Formula  Symmetry  Method  Result
YAu6In  Pmm2  DFT (r2SCAN)  In 5p electron count per atom (filled states) 2.5; occupied In 5p band centre relative to E_F -4.15 eV
NNa2O2P  Cmc2_1, No. 36  r2SCAN + spin-orbit coupling  valence-band spin splitting Δ_v 1 meV; conduction-band spin splitting 0.00 meV
Ni8ZnSi2  C2/m  DFT (r2SCAN)  heat of formation -0.30 eV atom⁻¹
Na2CdUBr8  P2/m  r2SCAN+U  heat of formation -1.51 eV atom⁻¹
BaMnO8P2  P-3, No. 147  r2SCAN+U  electron DOS effective mass 23 m₀; conduction band effective density of states N_c at 300 K 2.8e+21 per cm³; energy distance to the next-lowest conduction band with the same spin orientation 0.00 eV; exchange splitting between the conduction band minima of the two spin channels 0.72 eV; m_h 3.9 m₀; DOS effective mass m*_DOS (holes) 5.1 m₀
Bi2Sn5Y3  Cmmm, No. 65  r2SCAN+rVV10  optical dielectric constant (real part, 633 nm) -9.1; imaginary dielectric function ε_2(633 nm) 24
InLa2RhZn  P2_1/m, No. 11  DFT (r2SCAN)  C_abs/V of a small sphere in water (400–700 nm) 17 μm²/μm³; C_abs/V of a small sphere in water (700–1350 nm) 5.4 μm²/μm³
NaO11V6  Cmc2_1, No. 36  r2SCAN+U  mean Na Bader volume 9.2 Å3; mean V Bader volume 7.5 Å3; mean O Bader volume 12.2 Å3